Task: estimate the r2SCAN+rVV10 result for a vacuum-separated HfO2 (001) slab containing 6 cation planes and constructed from the non-centrosymmetric orthorhombic structure (space group Pca2_1) (polar axis c, at -1.5% biaxial strain, with 1 × (OH⁻ added on the positive face and H⁺ added on the negative face) per 25 Å² cell) (remark: not checked against measurements).
Answer: mean cation Bader charge in cation layer 1 (counted from the polarization's positive face) 2.62 e, mean cation Bader charge in cation layer 2 (counted from the polarization's positive face) 2.66 e, mean cation Bader charge in cation layer 3 (counted from the polarization's positive face) 2.66 e, mean cation Bader charge in cation layer 4 (counted from the polarization's positive face) 2.66 e, mean cation Bader charge in cation layer 5 (counted from the polarization's positive face) 2.66 e and mean cation Bader charge in cation layer 6 (counted from the polarization's positive face) 2.61 e

Q: What does r2SCAN+rVV10 give for a free-standing (011) film of 8 cation layers cut from polar orthorhombic (Pca21) ZrO2 (polar axis c, at -1.5% biaxial strain, bare, faces named by its polarization as cut) (remark: not checked against measurements; the film left that phase as it relaxed, and what it became depends on the search)?
A: The mean cation Bader charge in cation layer 1 (counted from the polarization's positive face) is 2.62 e, the mean cation Bader charge in cation layer 2 (counted from the polarization's positive face) is 2.65 e, the mean cation Bader charge in cation layer 3 (counted from the polarization's positive face) is 2.66 e, the mean cation Bader charge in cation layer 4 (counted from the polarization's positive face) is 2.67 e, the mean cation Bader charge in cation layer 5 (counted from the polarization's positive face) is 2.67 e and the mean cation Bader charge in cation layer 6 (counted from the polarization's positive face) is 2.66 e.

Task: estimate the r2SCAN+rVV10 result for a free-standing (100) film of 3 cation layers cut from tetragonal (P42/nmc) Hf0.5Zr0.5O2 (indexed on a 3.6 × 3.6 × 5.2 Å cell, Hf and Zr in alternate planes, bare) (remark: not checked against measurements; the film left that phase as it relaxed, and what it became depends on the search).
Answer: mean cation Bader charge in cation layer 1 (counted from the face with the higher vacuum level) 2.59 e, mean cation Bader charge in cation layer 2 (counted from the face with the higher vacuum level) 2.64 e and mean cation Bader charge in cation layer 3 (counted from the face with the higher vacuum level) 2.59 e